Calculated properties

GaBrI2 (space group Cm), using the AlBrI2 cell parameters by HSE06+D3 (remark: without LO-TO splitting) => highest zone-center phonon frequency 303 cm⁻¹
Zr3S2Se4 (space group P-3m1), (0001) in-plane biaxial strain of +1% by r2SCAN+rVV10 => volume 25 Å³ per atom
HgCd5S4Te2 (space group R3) by r2SCAN meta-GGA => volume 29 Å³ per atom
Na2PtBr6 (space group R-3) by PET-MAD-S 1.6+D3(BJ) (machine-learned potential) => shear modulus (Hill average) 9.88 GPa, Young's modulus (Hill average) 25.30 GPa, elastic constant C11 36.28 GPa, elastic constant C12 13.64 GPa, elastic constant C13 12.41 GPa, elastic constant C33 25.59 GPa
TiSnPtSe6 (space group Cm) by MACE-MPA-0+D3(BJ) (machine-learned potential) => volume 23 Å³ per atom
Ba4PoTe3 (space group Pm-3m) by DFT (PBEsol) => volume 43 Å³ per atom
La4Pb3GeO4 (space group I4mm) by r2SCAN meta-GGA => formation energy -2.3 eV per atom
gamma-TiAl (space group P4/mmm) by DFT (PBEsol) => transverse speed of sound in a polycrystal 4.244 km/s, elastic Debye temperature 559.7 K